Within HSE06 hybrid DFT, the H-decorated Ge dangling-bond defect (two Ge-Ge back bonds, one Ge-O back bond) close to the Ge(001)-GeO2 interface (at a depth of 0.8 Å in the Ge from interface 1) (remark: one site in one model; shallow levels aren't counted; a lower structure may be missing) is found to have a stable charge q for EV ≤ EF ≤ EC of Ge of 0.00 e.

V_O near the HfO2/Ge(001) interface (interface 1: HfO2/top Ge(001) face, depth into amorphous HfO2: 4.6 Å, site coordination: 3 Hf) was studied in HSE06 hybrid DFT (remark: one site in one model; shallow levels aren't counted; includes a wider rearrangement of the stack; a lower structure may be missing), where its stable charge q for EV ≤ EF ≤ EC of Ge equals 2 e.